| formula | symmetry | case | theory | minimum optical phonon frequency ω_min at the Γ point (imaginary modes negative) [1/cm] |
|---|---|---|---|---|
| Al4P3N | No. 215 | - | PBE | 158.4 |
| InGaN2 | P3m1 | +1.5% biaxial strain in the (10-10) plane | PBE | 104.3 |
| ZrSi3O8 | No. 65 | constrained to the GeSi3O8 lattice | PBEsol | -120.9 |
| GeSi2 | No. 44 | (001) biaxial strain, ε = -0.8% | LDA | 102.8 |
| indium gallium zinc oxide (InGaZnO4) | No. 160 | - | LDA | 88.41 |
| gold thallium telluride (AuTlTe2) | No. 119 | biaxially strained by -2.25% in the (001) plane, cell otherwise fixed | r2SCAN | 38.17 |
| Sb4SeTe5 | - | sheet, +1% biaxial strain in its plane | PBE | 35.77 |
| IrCo2Si6 | P-3m1 | - | SevenNet-l3i5 (machine-learned potential) | 64.43 |
| hafnium titanium ruthenium oxide (HfTi2RuO8) | No. 6 | - | MACE-MPA-0 (machine-learned potential) | -160.1 |
| FeSi-type RuSi | P213 | - | PBE | 159.2 |
| Mg3HgO4 | Cmmm | -1.5% biaxial strain in the (100) plane | PBE | 87.33 |
| SiGe | P21/m | +2% biaxial strain in the (001) plane, other dimensions held | Tersoff (force field) | 124.5 |